Calculated properties

Calculations on LiNiRhSb (P4/nmm) with DFT (PBEsol) yield a computed band gap of 0.00 eV.

Calculations on Cu3Ge2Sb(10-11) (P63/mmc) with r2SCAN meta-GGA yield a specific surface energy of 0.63 J m-2.